DFT results

Ga2PdRhSr [I-4m2, no. 119] by DFT (r2SCAN) → mean Bader basin volume (Sr) 18.5 Å³, mean Bader basin volume (Rh) 21.7 Å³, mean Bader basin volume (Pd) 21.2 Å³, mean Bader basin volume (Ga) 18.2 Å³